Calculated properties

amorphous InGaZnO4 (cooled at 3 K/ps), O atom (bonded to 2 Ga and 1 Zn at 1.84 to 2.04 Å), defect-free, quenched sample 4
functional: r2SCAN with semicore states
remark: such values missed their lab check; a learned potential made the glass
C_Q (e²qQ/h) of ¹⁷O: 5.17 MHz

a-InGaO (In:Ga = 1:2), O atom (bonded to 2 In and 1 Ga; to 2 In and 2 Ga without the defect; 2.84 Å from the defect) at an O vacancy holding two H (charge 0; as two H on metals; the missing O was bonded to 1 In and 2 Ga; nearest metals Ga at 1.9 Å, In at 2.4 Å, In at 3.1 Å, Ga at 3.3 Å and Ga at 3.4 Å)
functional: HSE06 on r2SCAN geometries
remark: such values missed their lab check; a learned potential made the glass; includes a lasting rearrangement of the glass
C_Q (e²qQ/h) of ¹⁷O: 6.14 MHz

a-InZnO (In:Zn = 1:3), O atom (bonded to 2 In and 2 Zn; 2.80 Å from the defect) at interstitial H (charge -1; as H on metal; nearest metals Zn at 1.7 Å, Zn at 1.7 Å, In at 2.6 Å, Zn at 2.8 Å and Zn at 3.0 Å)
functional: LAK on r2SCAN geometries
remark: such values missed their lab check; a learned potential made the glass; usually not the lowest form at this charge; includes a lasting rearrangement of the glass; the sign means little, as η is near 1
C_Q (e²qQ/h) of ¹⁷O: -1.64 MHz

amorphous In-Ga-Zn oxide (In:Ga:Zn = 3:2:1), O atom (bonded to 3 In and 1 Ga at 1.85 to 2.32 Å), defect-free, quenched sample 2
functional: LAK on r2SCAN geometries
remark: such values missed their lab check; a learned potential made the glass; the sign means little, as η is near 1
C_Q (e²qQ/h) of ¹⁷O: -2.60 MHz

amorphous 5:1:3 indium-gallium-zinc oxide, O atom (bonded to 2 In and 2 Zn; 3.56 Å from the defect) at an O vacancy (charge +2; the missing O was bonded to 3 In and 1 Zn; nearest metals In at 2.3 Å, In at 2.7 Å, Zn at 2.7 Å, In at 2.8 Å and In at 3.4 Å)
functional: r2SCAN
remark: such values missed their lab check; a learned potential made the glass; includes a lasting rearrangement of the glass
C_Q (e²qQ/h) of ¹⁷O: -2.20 MHz
quadrupolar asymmetry parameter η<sub>Q</sub>: 0.71

amorphous 4:2:3 indium-gallium-zinc oxide, O atom (bonded to 1 In, 1 Ga and 2 Zn; 2.86 Å from the defect) at an O vacancy holding two H (charge 0; as two H on metals; the missing O was bonded to 3 In; nearest metals In at 2.0 Å, In at 2.2 Å, In at 2.3 Å, Ga at 3.0 Å and Zn at 3.1 Å)
functional: r2SCAN
remark: such values missed their lab check; a learned potential made the glass
C_Q (e²qQ/h) of ¹⁷O: 2.38 MHz
quadrupolar asymmetry parameter η<sub>Q</sub>: 0.13

amorphous 1:3:2 indium-gallium-zinc oxide, O atom (bonded to 1 Ga and 2 Zn at 1.80 to 1.94 Å) (the higher in coupling of 2 such), defect-free, melt-quenched sample 4
functional: r2SCAN with semicore states
remark: such values missed their lab check; a learned potential made the glass
C_Q (e²qQ/h) of ¹⁷O: 5.50 MHz

a-InZnO (In:Zn = 5:1), O atom (bonded to 4 In; 3.11 Å from the defect) at an O vacancy holding one H (charge +1; as H on metal; the missing O was bonded to 4 In; nearest metals In at 2.0 Å, In at 2.2 Å, In at 2.8 Å, In at 3.0 Å and In at 3.6 Å)
functional: r2SCAN
remark: such values missed their lab check; a learned potential made the glass
C_Q (e²qQ/h) of ¹⁷O: 2.35 MHz
quadrupolar asymmetry parameter η<sub>Q</sub>: 0.75

amorphous 2:2:1 indium-gallium-zinc oxide, O atom (bonded to 3 In and 1 Ga at 1.87 to 2.41 Å), defect-free, melt-quenched sample 8
functional: HSE06 on r2SCAN geometries
remark: such values missed their lab check; a learned potential made the glass
C_Q (e²qQ/h) of ¹⁷O: 2.60 MHz

amorphous form of Ga<sub>2</sub>O<sub>3</sub>, O atom (bonded to 3 Ga; 3.75 Å from the defect) at an O vacancy (charge +2; the missing O was bonded to 3 Ga; nearest metals Ga at 1.9 Å, Ga at 2.1 Å, Ga at 2.3 Å, Ga at 3.0 Å and Ga at 3.1 Å)
functional: r2SCAN
remark: such values missed their lab check; a learned potential made the glass; includes a lasting rearrangement of the glass
C_Q (e²qQ/h) of ¹⁷O: 5.38 MHz
quadrupolar asymmetry parameter η<sub>Q</sub>: 0.77

amorphous 3:1:1 indium-gallium-zinc oxide, O atom (bonded to 3 In and 1 Ga; 2.84 Å from the defect) at interstitial H (charge -1; as a hydroxyl; nearest metals Zn at 2.3 Å, Zn at 2.5 Å, In at 2.5 Å, In at 2.8 Å and Ga at 3.0 Å)
functional: LAK on r2SCAN geometries
remark: such values missed their lab check; a learned potential made the glass; metals trap two of the electrons, and in HSE06 such forms are almost never as stable as charge +1; includes a lasting rearrangement of the glass
C_Q (e²qQ/h) of ¹⁷O: -2.32 MHz

amorphous 5:1:6 indium-gallium-zinc oxide, O atom (bonded to 4 In at 2.15 to 2.23 Å), defect-free, melt-quenched sample 2
functional: r2SCAN
remark: such values missed their lab check; a learned potential made the glass; the sign means little, as η is near 1
C_Q (e²qQ/h) of ¹⁷O: 1.36 MHz
quadrupolar asymmetry parameter η<sub>Q</sub>: 0.99

amorphous 3:1:2 indium-gallium-zinc oxide, O atom (bonded to 1 In and 2 Ga; 3.96 Å from the defect) at an O vacancy holding one H (charge +1; as H on metal; the missing O was bonded to 3 In; nearest metals In at 2.1 Å, In at 2.2 Å, In at 2.6 Å, Zn at 3.3 Å and Zn at 3.5 Å)
functional: HSE06 on r2SCAN geometries
remark: such values missed their lab check; a learned potential made the glass
C_Q (e²qQ/h) of ¹⁷O: 5.99 MHz

amorphous 2:3:1 indium-gallium-zinc oxide, O atom (bonded to 1 In and 2 Ga at 1.84 to 2.21 Å), defect-free, melt-quenched sample 2
functional: LAK on r2SCAN geometries
remark: such values missed their lab check; a learned potential made the glass
C_Q (e²qQ/h) of ¹⁷O: 4.47 MHz

amorphous In-Ga oxide (In:Ga = 3:1), O atom (bonded to 4 In; 2.62 Å from the defect) at an O vacancy holding two H (charge 0; as two H on metals; the missing O was bonded to 3 In; nearest metals In at 1.9 Å, In at 2.1 Å, In at 2.1 Å, In at 3.7 Å and In at 3.7 Å)
functional: LAK on r2SCAN geometries
remark: such values missed their lab check; a learned potential made the glass
C_Q (e²qQ/h) of ¹⁷O: -2.46 MHz

a-GaZnO (Ga:Zn = 5:1), O atom (bonded to 2 Ga and 1 Zn; 3.50 Å from the defect) at an O vacancy (charge +2; the missing O was bonded to 3 Ga; nearest metals Ga at 2.3 Å, Ga at 2.3 Å, Ga at 2.6 Å, Ga at 2.8 Å and Ga at 3.5 Å)
functional: LAK on r2SCAN geometries
remark: such values missed their lab check; a learned potential made the glass
C_Q (e²qQ/h) of ¹⁷O: 5.45 MHz

amorphous 2:1:1 indium-gallium-zinc oxide, O atom (bonded to 2 In and 1 Ga; 2.94 Å from the defect) at interstitial H (charge +1; as a hydroxyl; nearest metals Ga at 2.4 Å, In at 2.7 Å, In at 2.8 Å, Ga at 2.9 Å and Zn at 3.0 Å)
functional: r2SCAN
remark: such values missed their lab check; a learned potential made the glass
C_Q (e²qQ/h) of ¹⁷O: 5.12 MHz
quadrupolar asymmetry parameter η<sub>Q</sub>: 0.63